Experimentally, PbS (Fm-3m) has a formation enthalpy of -100.4 kJ/mol (298 K). MACE-MPA-0 (machine-learned potential) gives galena (PbS) a formation energy of -0.54 eV per atom.

DFT (r2SCAN) predicts that CuIn (P4/mmm) has a formation energy of 0.13 eV per atom.

DFT (PBE) predicts that TaVC2 (No. 187) has a formation energy of -0.39 eV per atom.

DFT (PBEsol) gives γ′-Ni2Fe2N a formation energy of -0.09 eV per atom.

DFT (r2SCAN) gives CoAg3Cu2Sn6 (No. 164) a formation energy of 0.10 eV per atom.

rev-vdW-DF2 predicts that GaAlAsSb (No. 160) has a formation energy of -0.24 eV per atom.

PBEsol+SOC gives Th2BiPTe2 (No. 115) (remark: doubtful: it includes the strain energy of another functional's geometry) a formation energy of -0.98 eV per atom.

DFT (PBEsol) gives Al4PAs2Sb (No. 8) a formation energy of -0.37 eV per atom.

LAK gives LiMgH2 (P4/mmm) a formation energy of -0.02 eV per atom.

rSCAN predicts that Sn5Ge3 (No. 8) (remark: doubtful: it includes the strain energy of another functional's geometry) has a formation energy of 0.06 eV per atom.

In the lab, Mg3P2 (cubic, Ia-3) shows a formation enthalpy of -466 kJ/mol. DFT (PBEsol) gives Mg3P2 (Pn-3m) a formation energy of -0.42 eV per atom.

PBE+U gives Bi2FeNiO6 (No. 146) a formation energy of -1.50 eV per atom.

revPBE predicts that Ba2TiPbO6 (No. 123) (remark: doubtful: it includes the strain energy of another functional's geometry) has a formation energy of -2.25 eV per atom.

TPSS gives PbCaTi2O6 (No. 121) a formation energy of -2.78 eV per atom.

rSCAN predicts that AgAu5Sn2 (No. 6) (remark: doubtful: it includes the strain energy of another functional's geometry) has a formation energy of -0.01 eV per atom.

DFT (PBEsol) gives Hf2ZrSiO8 (No. 38) a formation energy of -3.13 eV per atom.

MACE-MPA-0 (machine-learned potential) predicts that Ni6MoSi6 (P6/mmm) has a formation energy of -0.47 eV per atom.

MACE-MPA-0 (machine-learned potential) predicts that Mg2GaAl3O8 (Cm) has a formation energy of -2.74 eV per atom.

revPBE predicts that LiMnPO4 (No. 113) (remark: not the ground state) has a formation energy of -1.96 eV per atom.

PBE+D3(BJ) gives KAlNCl (No. 160) a formation energy of -0.13 eV per atom.

PET-MAD-S 1.6 (machine-learned potential) gives LaCu4Al8 (No. 139) a formation energy of -0.33 eV per atom.

rSCAN gives Al2Ru (No. 225) a formation energy of -0.37 eV per atom.

DFT (PBEsol) gives CaMg3 (No. 225) a formation energy of -0.06 eV per atom.

DFT (PBE) predicts that VSiC2 (No. 156) (ferromagnetic) has a formation energy of 0.07 eV per atom.